Simulation summary

Bi2O7Tc2 (Fd-3m, cubic) | r2SCAN+rVV10, by a search for non-collinear orders | net magnetic moment (non-collinear calculation): 0.00 μB per formula unit
Li2TcCl6 (P-31m) | r2SCAN meta-GGA | magnetization M: 0.00 μ_B/atom
CrFe4Mn3Ti3Zr (Cm, monoclinic) | r2SCAN meta-GGA | ρ: 6.61 g cm⁻³ | energy above the convex hull of competing phases: 32 meV per atom | energy of cohesion: 4.44 eV atom⁻¹ | density of states at the Fermi level: 0.54 per eV per atom
BaGeSb2 (I-42d), start: HSE06 | G0W0@HSE06 with spin-orbit coupling | G0W0 class margin: 0.52 eV | signed inversion gap at the G0W0 level (negative when bands are inverted): 0.52 eV | lasting inversion energy E_inv at the G_0W_0 level: 0.52 eV
BFe4Y (P6/mmm, hexagonal) | r2SCAN meta-GGA | ρ: 6.82 g cm⁻³ | energy above the convex hull of competing phases: 22 meV per atom | energy of cohesion: 4.99 eV atom⁻¹ | density of states at the Fermi level: 0.39 per eV per atom
Al2GaNi4 (I4/mmm, tetragonal) | r2SCAN meta-GGA | magnetization M: 0.00 μ_B/atom
Cu5O4Ru (P-1, triclinic) | r2SCAN meta-GGA | enthalpy of formation: -0.62 eV atom⁻¹
Ba2LuO5 (Pmn21, orthorhombic) | r2SCAN meta-GGA | enthalpy of formation: -2.67 eV atom⁻¹
SrNi2O4 (P21/m) | r2SCAN+U | mean atomic volume: 12.0 Å³/atom
ClCuHgP (I41/amd, tetragonal) | r2SCAN+rVV10 | calculated energy band gap: 0.77 eV
AgCrIr2 (C2/m, monoclinic) | r2SCAN meta-GGA | enthalpy of formation: -0.08 eV atom⁻¹
Se6TaV2Zr (R3, rhombohedral) | r2SCAN+rVV10 | mean atomic volume: 21.1 Å³/atom
AgRaSb (P63/mmc, hexagonal) | the RPA on formation and cohesion (on r2SCAN's orbitals) | RPA energy of formation ΔEf: -0.83 eV atom⁻¹ | RPA cohesive energy: 3.11 eV atom⁻¹
Sb3SnTe (R-3m, rhombohedral) | r2SCAN+rVV10 | mean atomic volume: 31.6 Å³/atom
Mg7Mo2O10 (C2, monoclinic) | r2SCAN+U | rigidity modulus: 70 GPa | tensile modulus: 179 GPa
Li3CuTe2 (P-4m2) | HSE06 hybrid DFT | calculated minimum direct band gap: 2.60 eV
SrMn2PtTe6 (P-3m1) | r2SCAN meta-GGA | mean atomic volume: 31.7 Å³/atom
Bi2O3 (P32, trigonal) | DD-r2SCANH with spin-orbit coupling | minimum direct energy gap less the fundamental gap with the dielectric-dependent hybrid DD-r²SCANH: 0.03 eV
O2Ti (P42/nmc, tetragonal) | r2SCAN meta-GGA | rigidity modulus: 19 GPa | tensile modulus: 54 GPa [measured: O2Ti (phase not stated): Young's modulus 283 GPa (298 K, isotropic average from single-crystal elastic constants); O2Ti (rutile, P42/mnm): shear modulus 110 GPa (298 K)]
Ni3P4 (Pmn21, orthorhombic), spin polarisation off | r2SCAN+rVV10 | mean atomic volume: 12.9 Å³/atom
Ca2NaSe (P4/nmm, tetragonal) | r2SCAN meta-GGA | rigidity modulus: 15 GPa | tensile modulus: 36 GPa
Ag2FO (Pbam, orthorhombic) | r2SCAN meta-GGA | calculated minimum direct band gap: 0.35 eV
C3Mn6V (P63mc, hexagonal) | r2SCAN meta-GGA | mean atomic volume: 10.0 Å³/atom
Ag5In2La (Pnma, orthorhombic) | r2SCAN meta-GGA | magnetization M: 0.00 μ_B/atom
AuCu2Ge (P63/mmc, hexagonal) | r2SCAN meta-GGA | enthalpy of formation: 0.15 eV atom⁻¹
CuO (P6222, hexagonal) | r2SCAN+U | highest magnetic moment on any atom: 0.61 μB | saturation magnetization: 0.00 T | energy by which FM order is favored over the best competing order: -68 meV per magnetic atom [measured: CuO (phase not stated): ordered moment 0.68 μB (for Cu, very low temperature)]
Cu2Mn3Se4 (P-43m, cubic) | r2SCAN meta-GGA | mean atomic volume: 21.6 Å³/atom
Mg2Fe2Tc2O9 (P-3c1) | r2SCAN meta-GGA | bulk modulus B0: 193 GPa
BiSc2Te (P63/mmc, hexagonal) | r2SCAN, Reuss's bound at 300 K | bulk modulus in the Reuss approximation at T = 300 K from the r2SCAN meta-GGA: 62.0 GPa
NbCO4 (P42/mnm) | PET-MAD, harmonic, on a structure that the potential relaxed and DFT didn't | wavenumber of the lowest-lying q = 0 optical phonon computed with an ML potential (negative for an unstable mode): 20 cm^-1 | maximum phonon frequency at Γ from a machine-learned interatomic potential (no NAC): 1731 cm^-1 | lowest cell-doubling zone-boundary phonon frequency (MLIP, imaginary modes shown as negative): 5 cm^-1 | maximum phonon frequency (machine-learning potential): 1731 cm^-1
hexagonal CsF3Ni (P63/mmc, hexagonal) | r2SCAN meta-GGA | ρ: 4.72 g cm⁻³ | energy above the convex hull of competing phases: 5 meV per atom | energy of cohesion: 4.18 eV atom⁻¹
(103) CrSi2 surface (I4/mmm, tetragonal), spin polarisation off | r2SCAN meta-GGA | specific surface energy: 2.48 J/m^2